With r²SCAN+rVV10, we obtain for tetrakis(dimethylamido)hafnium adsorbed on a full inhibitor layer of benzenethiol (bound by PhSH → C6H5* + S* + ½ H2; 2.0 per nm²) on bare W(110) (1.48 nm² cell) a minimum H(molecule)–W(surface) distance of 3.08 Å, a vertical position of the precursor's Hf atom relative to the topmost non-hydrogen atom of the unperturbed layer, positive above of 3.6 Å and a total Bader charge of the adsorbed molecule of 0.01 e.